Computed values

Within PBEsol, indium monobismuthide (P4/nmm, No. 129) is found to have a K_0 of 41 GPa.